DFT results

bare TiN(100) vs. amorphous SiO2 (4.1 OH nm⁻²), initial uptake of tricarbonyl(cycloheptatriene)molybdenum after the inhibitor (dimethylamino)trimethylsilane (100 Pa; a layer with a one-molecule gap in each cell wherever it stays), precursor at 10 Pa by transition-state theory on r2SCAN+rVV10 (no better than guessing on published processes) (remark: this method missed its lab check on sticking probabilities; first steps on ideal surfaces, not a film's selectivity; one patch of a glass that a learned potential made; the limits are for a further step that takes 1 s or no time; the slab has a lower form; this approach missed its lab check on selectivity; uptake on SiO2 is rough; uptake on TiN(100) may be too high) → lower limit of log10 of the uptake rate on TiN(100) over that on SiO2 (150 °C) 13.4, lower limit of log10 of the uptake rate on TiN(100) over that on SiO2 (250 °C) 11.9, upper limit of log10 of the uptake rate on TiN(100) over that on SiO2 (150 °C) 16.3, upper limit of log10 of the uptake rate on TiN(100) over that on SiO2 (250 °C) 16.6